{"formula": "gaseous RuF3Cl⁺", "case": "doublet, cation of: chlorotrifluororuthenium", "xc": "ωB97M-V//ωB97X-D3(BJ)", "remark": "a ground state's spin is unsure", "electronic energy of the S = 3/2 state relative to the S = 1/2 state [eV]": 0.24}